Simulation summary

r2SCAN+rVV10 run on h-BN, boron-site nickel (Ni_B) finished: unpaired electrons (charge -1) = 2, unpaired electrons (charge -2) = 1, local moment on the Ni atom (charge -1, in its PAW sphere) = 1.35 μB, local moment on the Ni atom (charge -2, in its PAW sphere) = 0.84 μB
r2SCAN meta-GGA run on zircon-type HfSiO4, complex formed by silicon-site phosphorus and oxygen-site nitrogen (P_Si–N_O), charge -2, Cs symmetry, local vibrational mode: the 3rd highest of 3, in a phonon gap (remark: its lab check passed, but had no case like this) finished: harmonic wavenumber = 780 cm-1, harmonic wavenumber (¹⁵N in place of ¹⁴N at the defect's N) = 772 cm-1, harmonic wavenumber (¹⁸O in place of ¹⁶O at an O 2.54 Å from the defect's N) = 761 cm-1
r2SCAN meta-GGA run on low quartz (SiO2), complex formed by silicon-site carbon and silicon-site arsenic (C_Si–As_Si), charge +1, C1 symmetry, local vibrational mode: the highest of 2 (remark: its lab check passed, but had no case like this) finished: isotope shift of the harmonic wavenumber (¹³C in place of ¹²C at the defect's C) = -39.3 cm-1, isotope shift of the harmonic wavenumber (¹⁸O in place of ¹⁶O at an O 1.28 Å from the defect's C) = -12.4 cm-1
r2SCAN+rVV10 run on a free-standing (100) film of 10 cation layers cut from rutile (P42/mnm) TiO2, bare (remark: not checked against measurements) finished: mean cation Bader charge in cation layer 1 (counted from the face with the higher vacuum level) = 2.28 e, mean cation Bader charge in cation layer 2 (counted from the face with the higher vacuum level) = 2.35 e, mean cation Bader charge in cation layer 3 (counted from the face with the higher vacuum level) = 2.36 e, mean cation Bader charge in cation layer 4 (counted from the face with the higher vacuum level) = 2.36 e, mean cation Bader charge in cation layer 5 (counted from the face with the higher vacuum level) = 2.36 e, mean cation Bader charge in cation layer 6 (counted from the face with the higher vacuum level) = 2.36 e
HSE06 ΔSCF on r2SCAN+rVV10 geometries run on clean amorphous InGaZnO4, Ti atom (bonded to 4 Cl, and to 2 O of the surface) of intact adsorbed TiCl4, at a coverage of 0.86/nm² (remark: its lab check passed, but had no case like this; one small patch, and a learned potential made the glass; its calibration, in a metal, may not carry over; less sure, as electrons probably drifted into a level that the hole pulls down; less sure for a transition metal in a compound) finished: core-level Ti 2p3/2 binding energy (from the vacuum level of the adsorbate-free surface, calibrated to one measured line) = 464.36 eV
PBEsol ΔSCF on r2SCAN+rVV10 geometries run on OH-terminated amorphous Al2O3 (7.2 OH nm⁻²), surface Al atom (bonded to 4 O, and to C of the adsorbate; 1.6 Å below the adsorbate-free surface's top heavy atom) beside intact adsorbed MgCp2, at a coverage of 0.90/nm² (remark: its lab check passed, but had no case like this; one small patch, and a learned potential made the glass; the surface is metastable, as it has a lower form; partly dissociated, with a bond stretched by over 18%; its calibration, in a metal, may not carry over; a bond of the surface opens) finished: core-level Al 2p3/2 binding energy (from the vacuum level of the adsorbate-free surface, calibrated to one measured line) = 79.08 eV
r2SCAN+rVV10 run on amorphous HfO2 with 6.7 OH per nm², methoxo(methyl)bis(methylcyclopentadienyl)hafnium adsorbed on a full inhibitor layer of acetylacetone (enol) (bound by Hacac + OH* → C5H7O2* + H2O; 3.3 per nm²), less one molecule per cell,, 1.19 nm² cell (remark: one patch of a glass that a learned potential made) finished: shortest distance from the molecule's O to an inhibitor's H = 2.29 Å, height of the precursor's Hf above the undisturbed layer's top heavy atom = 1.7 Å, net Bader charge of the adsorbed molecule = 0.00 e
RPBE//rev-vdW-DF2 run on NH2(ads) on Mo(110) precovered with cyclopentadienyl (Cp) groups at 2.3 per nm², cell cross-section 1.75 nm^2 (remark: the same calculation in rev-vdW-DF2 missed its lab check on clean surfaces; the clean surface's cell may differ in width) finished: change in adsorption energy from the clean surface (positive if weaker) = 0.29 eV
rev-vdW-DF2 run on CH3CH(CH3)NC(CH3)NC(CH3)CH3_ads on copper (111) finished: zero-point energy change on adsorption = 0.01 eV, net Bader charge on the adsorbate = -0.60 e, work function change on adsorption (one adsorbate per 1.41 nm²) = -0.96 eV, highest harmonic wavenumber of the adsorbate = 3101 cm-1
binary-encounter-Bethe (BEB) theory on Hartree-Fock orbitals with an ωB97M-V threshold run on gaseous LuI2, name: lutetium diiodide (remark: not checked against measurements; Hartree-Fock's electronic state may differ from DFT's) finished: peak total electron-impact ionization cross section = 14.8 Å², electron energy at the peak of the ionization cross section = 55 eV
r2SCAN ΔSCF on r2SCAN+rVV10 geometries run on bare (001) surface of C54-TiSi2, F atom (in F3S; bonded to S; F-S 1.73 Å) of reacted SF6 (split into F3S (on Si) and 3 × F (on Ti)), at a coverage of 0.64/nm² (remark: not checked against measurements; the thin slab distorts; the surface is metastable, as it has a lower form; other products may be lower) finished: initial-state part of the F 1s shift (relative to F bonded to S in gaseous SF6, after adding the adsorbate-free surface's work function) = -3.82 eV
LAK + Landauer transport run on S substituting for Co at the Σ5 (310)[001] symmetric tilt grain boundary in fluorite CoSi2, segregant areal density 1.12 nm^-2 (remark: the same calculation in r2SCAN missed its lab check on pure metals' clean boundaries; a lower structure may exist; a lower, rearranged form isn't counted; may not be converged) finished: specific resistance added to the clean boundary's = -0.17 fΩ m², specific resistance = 2.31 fΩ m², mean electron reflection probability = 64.5 %, Landauer conductance per area = 0.2795 ×10¹⁵ S/m²
ωB97M-V/SMD//B3LYP-D4 run on aqueous cleavage of the Si-O bond of Si(OH)2-O in the ring Si(OH)2O(Si(OH)2O)2 (a cluster model of strained SiO2) by water (helped by H3PO4), 3 added explicit waters, c(etchant) = 1 mol/L, along the associative path (remark: this method missed its lab check; the change with temperature is unreliable) finished: Gibbs energy barrier at 80 °C (largest rise from the reactants or any minimum reached first) = 86.5 kJ/mol, log10 of the Eyring rate per bond in s⁻¹ (80 °C, 1 mol/L of etchant) = 0.1, Gibbs energy barrier at 160 °C (largest rise from the reactants or any minimum reached first) = 107.4 kJ/mol, log10 of the Eyring rate per bond in s⁻¹ (160 °C, 1 mol/L of etchant) = 0.0
r2SCAN+rVV10 run on complex of one Hf-site La dopant and one O vacancy at the (011)-oriented head-to-tail 90° domain wall of polar orthorhombic HfO2 (Pca21), a twin that exchanges b and c, by the operation (a,c,b), charge +1, defect at (0.5, 0, 0.5) and (0.25, -0.25, 0.75) of the non-polar parent's cell, 3-fold O site, one defect per 74 Å² of wall (remark: not checked against measurements; the periodic cell distorts the wall's potential step; uncorrected for its images' field, which can attract the wall) finished: size of its energy difference between the two domains = 0.326 eV
RPBE//r2SCAN+rVV10 run on F/Si(100)-(2×1) with F-Si-Si-F dimers, etch step (*Si)2(*SiF)SiF + CF2(g) → (*Si)2SiF-CF2-*SiF (CF2 inserting into the Si-Si dimer bond), supercell cross-section 1.18 nm² (remark: not checked against measurements) finished: adsorption energy before reaction (negative if bound) = 0.13 eV, reaction energy (from the separated reactants to the product) = -1.79 eV
r2SCAN with HSE06 band edges run on Si2ON2 (Cmc21), interstitial Zn (remark: a lower state may be missing; the host's gap may be too narrow; the carriers probably lie mostly on the host's atoms) finished: transition level above valence band (+1/0) = 3.49 eV, transition level below conduction band (+1/0) = 3.13 eV, transition level above valence band (0/-2) = 5.79 eV, transition level below conduction band (0/-2) = 0.83 eV
RPBE + defect scattering theory run on W (#229), substitutional antimony impurity (Sb_W) (remark: spin-orbit coupling would change it) finished: residual resistivity in the dilute limit = 8.22 μΩ cm per at.%
HSE06 on r2SCAN geometries run on amorphous oxide with a metal composition of In:Ga:Zn = 1:2:1, Ga atom (bonded to 5 O; 3.88 Å from the defect) at interstitial H (charge -1; as a hydroxyl; nearest metals Ga at 2.5 Å, Ga at 2.6 Å, Ga at 2.6 Å, In at 2.7 Å and Ga at 3.4 Å) (remark: such values missed their lab check; a learned potential made the glass; metals trap two of the electrons, and in HSE06 such forms are almost never as stable as charge +1; includes a lasting rearrangement of the glass; the sign means little, as η is near 1) finished: quadrupole coupling C_Q of ⁷¹Ga = 10.4 MHz
r2SCAN meta-GGA run on amorphous oxide with a metal composition of In:Ga:Zn = 1:3:6, Zn atom (neighbours O at 1.88, 1.88, 2.11 and 2.25 Å; nearest metal Ga at 2.99 Å; 2.56 Å from the defect) at an O vacancy (charge +2; the missing O was bonded to 1 Ga and 2 Zn; nearest metals Ga at 1.8 Å, Zn at 2.6 Å, Zn at 3.0 Å, Zn at 3.3 Å and Zn at 3.5 Å) (remark: not checked against measurements; a learned potential made the glass; includes a lasting rearrangement of the glass; without the cell's charged background, about 0.2 eV higher per unit of positive charge; with the core hole its sign may differ) finished: initial-state Zn 1s binding-energy shift (relative to its element's mean in the defect-free film) = 0.31 eV, initial-state Zn 1s binding-energy shift (relative to the same atom without the defect) = 0.58 eV
r2SCAN+rVV10 run on organosilicate glass (SiCOH) with two methyl groups to three Si (modelled as Si27C18O45H54), reaction Si-CH3 + H2 → Si-H + CH4 of one molecule with one Si-CH3 bond, at one 1.84 Å bond picked for a low transition state, with the attacked Si bonded to 3 O and 1 C, and the leaving C to 3 H and 1 Si at angles of 110°, 111° and 112° to the bond (remark: this method missed its lab check on reaction energies; the glass is a bond-switching model) finished: reaction energy (from the free gas and the empty glass, with the by-product removed to the gas, negative if favourable) = 0.05 eV
HSE06 ΔSCF run on SiO2 on Si(001) under 1.5% biaxial compression, O atom (bonded to 2 Si at 1.59 to 1.65 Å with an angle of 163°; 1.6 Å from the defect's centre; 0.3 Å into the amorphous SiO2 from the interface) at a Si dangling bond (backed by two Si and one O) (charge +1; 1.0 Å into the Si from the interface) in a stack (remark: atoms' shifts narrowly missed their lab check; one small model of the interface) finished: core-level O 1s binding-energy shift (relative to the same atom without the defect) = 0.92 eV
HSE06-D3//r2SCAN+rVV10 run on TiCl4 adsorbed on Ge(100)-(2×1), with one H on each dimer atom, coverage 0.78 per nm², intact (remark: not checked against measurements) finished: adsorption energy (negative if bound) = -0.64 eV
r2SCAN-D4//PBE0-D3(BJ) run on gas-phase reaction GeCl3(NEtMe) → GeCl2(NEtMe) + Cl finished: bond dissociation enthalpy at 298 K = 350.2 kJ/mol
r2SCAN-D4//ωB97X-D3(BJ) run on gas-phase dissociative ionization e⁻ + AlMe(NCO) → Al(NCO) + CH3⁺ + 2 e⁻ (remark: not checked against measurements) finished: thermochemical threshold energy at 0 K = 11.81 eV
r2SCAN meta-GGA run on amorphous In-Ga-Zn oxide (In:Ga:Zn = 1:1:2), O atom (bonded to 1 In, 1 Ga and 1 Zn; 3.30 Å from the defect) at an O vacancy holding one H (charge -1; as H on metal; the missing O was bonded to 1 In, 1 Ga and 2 Zn; nearest metals Zn at 2.1 Å, In at 2.3 Å, Zn at 2.3 Å, Ga at 2.5 Å and Ga at 3.4 Å) (remark: not checked against measurements; a learned potential made the glass; metals trap two of the electrons, and in HSE06 such forms are almost never as stable as charge +1; includes a lasting rearrangement of the glass; without the cell's charged background, about 0.2 eV higher per unit of positive charge; with the core hole its sign may differ) finished: initial-state O 1s binding-energy shift (relative to its element's mean in the defect-free film) = -0.19 eV, initial-state O 1s binding-energy shift (relative to the same atom without the defect) = 0.07 eV
ωB97M-V//ωB97X-D3(BJ) run on gaseous TaI⁺, quartet, cation of: tantalum monoiodide (remark: the doublet is spin-contaminated, so the true gap may differ much) finished: electronic energy of the doublet relative to the quartet = 0.24 eV
RPBE-D3//r2SCAN+rVV10 run on H2O adsorbed on bare InP(110), coverage 0.68 per nm², intact (remark: the same calculation in r2SCAN+rVV10 missed its lab check) finished: adsorption energy (negative if bound) = -0.76 eV
DFT (PBEsol) run on β-Si3N4(0001) functionalized with NH2 at 6.0/nm² and NH at 6.0/nm², band of the rock of CH3 bonded to N (mixed with the Hf-N stretch of N bonded to two C and Hf; the 4th highest in wavenumber of 4 such; one mode per cell) at the reacting site after the step N-H* + HfCp(NMe2)3 → N-Hf(C5H5)(NMe2)2* + HNMe2, supercell cross-section 1.5 nm² (remark: not checked against measurements; the product may have lower forms; less sure, as it couples to atoms that were held) finished: infrared intensity (per cell, field normal to the surface) = 3.1 km/mol
r2SCAN-D4//ωB97X-D3(BJ) run on the gas-phase dissociative ionization e⁻ + W(C2H4)(CO)5 → W(CO)5⁺ + C2H4 + 2 e⁻ (remark: not checked against measurements) finished: thermochemical threshold energy at 0 K = 9.96 eV
r2SCAN meta-GGA run on Ru (#225), Li_Ru at the (111) CTB (remark: this method missed its lab check; the reference site may not be converged) finished: change in the fault energy per 1% of sites (estimated for a dilute random solution) = -3.9 mJ/m²
one-shot HSE06 on r2SCAN+rVV10 orbitals and geometries run on unsupported (100) nanosheet comprising 6 cationic layers of m-Hf0.5Zr0.5O2 (P21/c), Hf/Zr in alternate layers, double-sided adsorption, 2 HCl per side, cell area 27 Å² (remark: not checked against measurements; sensitive to the arrangement of H) finished: change in ionisation energy from the bare film (from the bulk band edge, mean of both faces) = 0.80 eV
DFT (PBEsol) run on Pca2₁ HfO2 with Al on 6.25% and Nb on 6.25% of the cation sites, (001)-oriented film at 0% biaxial strain, single Hf28Al2Nb2O64 special quasirandom structure (remark: not checked against measurements) finished: lattice constant a = 5.230 Å, lattice constant b = 4.980 Å, lattice constant c = 5.020 Å